DFT results

## CaPbAg2Bi2 (space group Cm)
r²SCAN results
remark: doubtful: it includes the strain energy of another functional's geometry
formation energy referenced to the P63mc phases of CaAgBi and PbAgBi: 14.78 meV atom⁻¹